Calculated properties

Crystal & Symmetry & System & Method & Calculated largest gap near EF [eV] & Calculated gap between the highest occupied and lowest unoccupied levels [eV] \\
\hline
Pb4Sn3S7 & #44 & neutral antisite sulfur on the lead sublattice (site 3 of 4), 28 atoms per supercell & hybrid DFT (HSE06) & 0.387 & 0.000 \\